LaTi2Zn (space group P4mm) | HSE06 (remark: without LO-TO splitting) | ω_max(Γ) 279 cm^-1